Simulation summary

| compound | case | theory | remark | result |
|---|---|---|---|---|
| cyclo[C(C(C)(CH$_2$))CCC(CH$_3$)(O)CHCH](ads) + O(ads) → cyclo[C(C(C)(CH))CCC(CH$_3$)(O)CHCH](ads) + OH(ads) on Ru(10$\bar{1}$1) | - | harmonic transition-state theory on r2SCAN+rVV10//rev-vdW-DF2 | the same calculation in rev-vdW-DF2 missed its lab check on barriers | common logarithm of the rate constant of the forward reaction in s⁻¹ per site, at 200 °C and unit coverages -5.3; common logarithm of the rate constant of the forward reaction in s⁻¹ per site, at 300 °C and unit coverages -2.1; common logarithm of the rate constant of the forward reaction in s⁻¹ per site, at 400 °C and unit coverages 0.2; log10 of the backward rate constant in site⁻¹ s⁻¹ at 300 °C and unit coverages 2.6 |
| the reaction MoOF4* + AlH2* → MoOF3* + AlH2F* on Mo(110) | - | harmonic transition-state theory on r2SCAN+rVV10//rev-vdW-DF2 | the same calculation in rev-vdW-DF2 missed its lab check on barriers | common logarithm of the rate constant of the forward reaction in s⁻¹ per site, at 200 °C and unit coverages 9.4; common logarithm of the rate constant of the forward reaction in s⁻¹ per site, at 300 °C and unit coverages 9.9; common logarithm of the rate constant of the forward reaction in s⁻¹ per site, at 400 °C and unit coverages 10.3; log10 of the backward rate constant in site⁻¹ s⁻¹ at 300 °C and unit coverages -2.1 |
| reaction Ta((CH3)3CN)(NH)* → Ta((CH3)3CNH)N* on N-terminated ε-TaN(10-11) | - | harmonic transition-state theory on r2SCAN+rVV10//rev-vdW-DF2 | the same calculation in rev-vdW-DF2 missed its lab check on barriers | log10 of the forward rate constant in s⁻¹ at 200 °C -7.7; log10 of the forward rate constant in s⁻¹ at 300 °C -4.0; log10 of the forward rate constant in s⁻¹ at 400 °C -1.4; log10(k_−1/s⁻¹), reverse step, T = 300 °C -2.6 |
| elementary step MoO(NH$_3$)(OH)* → MoO(H$_2$O)(NH$_2$)* on β-Mo$_2$N(001) with Mo/N termination | - | harmonic transition-state theory on r2SCAN+rVV10//rev-vdW-DF2 | the same calculation in rev-vdW-DF2 missed its lab check on barriers; only an estimate, as no saddle converged | log10 of the forward rate constant in s⁻¹ at 200 °C -1.8; log10 of the forward rate constant in s⁻¹ at 300 °C 0.7; log10 of the forward rate constant in s⁻¹ at 400 °C 2.4; log10(k_−1/s⁻¹), reverse step, T = 300 °C 5.0 |
| the reaction Ti(CH3)Cp2* → Ti(CH3)(Cp)* + (Cp)* on Si-terminated C54-TiSi2(111) | - | harmonic transition-state theory on r2SCAN+rVV10//rev-vdW-DF2 | the same calculation in rev-vdW-DF2 missed its lab check on barriers; a much lower path may exist; DFT didn't follow the whole path | log10 of the forward rate constant in s⁻¹ at 200 °C -1.9; log10 of the forward rate constant in s⁻¹ at 300 °C 0.7; log10 of the forward rate constant in s⁻¹ at 400 °C 2.6 |
| EtCp* → cyclo[C(CHCH$_3$)CHCHCHCH]* + H* on Rh(211) | - | harmonic transition-state theory on r2SCAN+rVV10//rev-vdW-DF2 | the same calculation in rev-vdW-DF2 missed its lab check on barriers; the slab's lower magnetic state isn't used | log10 of the forward rate constant in s⁻¹ at 200 °C 10.5; log10 of the forward rate constant in s⁻¹ at 300 °C 10.9; log10 of the forward rate constant in s⁻¹ at 400 °C 11.2; log10 of the backward rate constant in site⁻¹ s⁻¹ at 300 °C and unit coverages 5.7 |
| SiHCl* -> SiH* + Cl* on PtSi(011) with Si termination, in the b < a < c setting | - | harmonic transition-state theory on rev-vdW-DF2 | this method missed its lab check on barriers | log10 of the forward rate constant in s⁻¹ at 200 °C 8.4; log10 of the forward rate constant in s⁻¹ at 300 °C 9.1; log10 of the forward rate constant in s⁻¹ at 400 °C 9.6; log10 of the backward rate constant in site⁻¹ s⁻¹ at 300 °C and unit coverages 5.6 |
| H$_2$* → 2 H* on O-precovered Ir(111) (9.7 O/nm²) | surface cell area 1.03 nm² | harmonic transition-state theory on RPBE//rev-vdW-DF2 | the barrier may be too high, as the path starts above the reactants' lowest state; a stray imaginary mode, so a lower structure may lie near; the layer rearranges into a higher form than its reference, and a lower one may exist; the search may have missed a lower arrangement of the layer; DFT didn't follow the whole path | log10 of the forward rate constant in s⁻¹ at 200 °C 6.1; log10 of the forward rate constant in s⁻¹ at 300 °C 7.1; log10 of the forward rate constant in s⁻¹ at 400 °C 7.9; log10 of the probability of reaction per impinging gas molecule at 300 °C, provided the layer does not block it -5.3 |
| bond scission of adsorbed SiH$_3$Br that gives SiH$_3$* and Br* on tungsten (110) | - | harmonic transition-state theory on r2SCAN+rVV10//rev-vdW-DF2 | the same calculation in rev-vdW-DF2 missed its lab check on barriers; it probably has a faster way to split; the saddle is mainly another motion than the bond's breaking; further bonds break past the saddle | log10 of the forward rate constant in s⁻¹ at 200 °C 11.9; log10 of the forward rate constant in s⁻¹ at 300 °C 12.2; log10 of the forward rate constant in s⁻¹ at 400 °C 12.4; log10 of the backward rate constant in site⁻¹ s⁻¹ at 300 °C and unit coverages 2.9; common logarithm of the reaction probability per molecule striking the surface from the gas at 300 °C 0.0 |
| dissociation of adsorbed AlFI into adsorbed AlF and I on the Al/Co-terminated CoAl(110) surface | - | harmonic transition-state theory on RPBE//rev-vdW-DF2 | a bond is so stretched that an adsorbate may be little more than its pieces | log10 of the forward rate constant in s⁻¹ at 200 °C 10.9; log10 of the forward rate constant in s⁻¹ at 300 °C 11.2; log10 of the forward rate constant in s⁻¹ at 400 °C 11.5 |
| the reaction SiH2I* → SiHI* + H* on Si-terminated hexagonal MoSi2(10-11) | - | harmonic transition-state theory on RPBE//rev-vdW-DF2 | the surface itself rearranges; no saddle, as the path falls straight to the products | log10 of the forward rate constant in s⁻¹ at 200 °C 13.0; log10 of the forward rate constant in s⁻¹ at 300 °C 12.9; log10 of the forward rate constant in s⁻¹ at 400 °C 12.8; log10 of the backward rate constant in site⁻¹ s⁻¹ at 300 °C and unit coverages 9.3 |
| SiFI$_2$(a) → SiFI(a) + I(a) on the (110) face of CsCl-prototype RuSi terminated by both Ru and Si | - | harmonic transition-state theory on RPBE//rev-vdW-DF2 | - | log10 of the forward rate constant in s⁻¹ at 200 °C 9.1; log10 of the forward rate constant in s⁻¹ at 300 °C 9.7; log10 of the forward rate constant in s⁻¹ at 400 °C 10.2; log10 of the backward rate constant in site⁻¹ s⁻¹ at 300 °C and unit coverages 9.0 |
| breakdown of AlH(CH$_3$) already adsorbed on Al-terminated θ-CuAl$_2$(001) into co-products AlH* and CH$_3$* | - | harmonic transition-state theory on optB88-vdW//rev-vdW-DF2 | the same calculation in rev-vdW-DF2 missed its lab check on barriers | log10 of the forward rate constant in s⁻¹ at 200 °C 6.3; log10 of the forward rate constant in s⁻¹ at 300 °C 7.3; log10 of the forward rate constant in s⁻¹ at 400 °C 8.0; log10 of the backward rate constant in site⁻¹ s⁻¹ at 300 °C and unit coverages 8.7 |
| cleavage of hydrogen from surface-bound CH$_4$, with CH$_3$ and H both staying adsorbed, on NiSi$_2$(111) terminated by silicon | - | harmonic transition-state theory on optB88-vdW//rev-vdW-DF2 | the same calculation in rev-vdW-DF2 missed its lab check on barriers | log10 of the forward rate constant in s⁻¹ at 200 °C -6.5; log10 of the forward rate constant in s⁻¹ at 300 °C -3.6; log10 of the forward rate constant in s⁻¹ at 400 °C -1.5; log10 of the backward rate constant in site⁻¹ s⁻¹ at 300 °C and unit coverages -4.7; common logarithm of the reaction probability per molecule striking the surface from the gas at 300 °C -14.6 |
| Al–F bond cleavage in Al(CH$_3$CH(CH$_2$)CH$_3$)F$_2$* yielding Al(CH$_3$CH(CH$_2$)CH$_3$)F* and F* on the Al/Ni termination of NiAl(110) | - | harmonic transition-state theory on rev-vdW-DF2 | this method missed its lab check on barriers; no saddle was found on the path | log10 of the forward rate constant in s⁻¹ at 200 °C 6.2; log10 of the forward rate constant in s⁻¹ at 300 °C 7.6; log10 of the forward rate constant in s⁻¹ at 400 °C 8.7; log10 of the backward rate constant in site⁻¹ s⁻¹ at 300 °C and unit coverages 13.1; common logarithm of the reaction probability per molecule striking the surface from the gas at 300 °C 0.0 |
| cleavage of hydrogen from surface-bound CH$_2$C, with CHC and H both staying adsorbed, on RuAl(100) terminated by aluminum | - | harmonic transition-state theory on optB88-vdW//rev-vdW-DF2 | the same calculation in rev-vdW-DF2 missed its lab check on barriers | log10 of the forward rate constant in s⁻¹ at 200 °C 6.3; log10 of the forward rate constant in s⁻¹ at 300 °C 7.4; log10 of the forward rate constant in s⁻¹ at 400 °C 8.2; log10 of the backward rate constant in site⁻¹ s⁻¹ at 300 °C and unit coverages 6.9 |